First-principles data

Within r²SCAN with a full core hole, an O atom (neighbours Zn at 1.86 Å (which has 3 O), Ga at 1.87 Å (4 O), Ga at 1.91 Å (4 O); 2.46 Å from the defect) at an O vacancy (charge 0; the missing O was bonded to 2 Ga and 2 Zn; nearest metals Ga at 1.4 Å, Zn at 1.6 Å, Zn at 2.3 Å, Ga at 2.4 Å and Zn at 3.5 Å) in glassy InGaZnO$_{4}$ (1 eV broadening, energy scale calibrated to ZnO's measured peak) (remark: such values missed their lab check; a learned potential made the glass) is found to have an O K-edge absorption onset at a cross section of 0.25 Mb of 532.69 eV, a normalized first moment of the O K-edge XAS spectrum over 528–548 eV of 538.82 eV, an energy position of peak 1 of 4 in the O K-edge X-ray absorption near-edge structure of 534.0 eV, an O K-edge absorption peak energy (2nd of 4 peaks) of 535.7 eV, a photon energy at the 3rd of 4 O K-edge absorption maxima of 539.7 eV and an O K-edge XAS peak position (4th of 4 peaks) of 544.1 eV.